Calculated properties

HfTi3AlN3 [P-3m1, #164] | DFT-LDA | unit cell dimension a 2.995 angstrom | lattice constant c 23.50 angstrom | mass per unit volume 7.116 g/cm^3 | mean NN distance 2.180 angstrom | minimum first-shell distance around Ti 2.049 angstrom | d_max from Ti to its first coordination shell 2.120 angstrom
Mg2Zn3O5 [Cm, #8], -2.4% biaxial strain in the (001) plane | GGA-PBE | calculated band-gap energy 1.72 eV [measured: Zn0.6Mg0.4O (alloy, wurtzite, P63mc): optical gap = 4.35 eV (film, 298 K, approximate, excitonic absorption edge, barrier layers, optical transmittance)]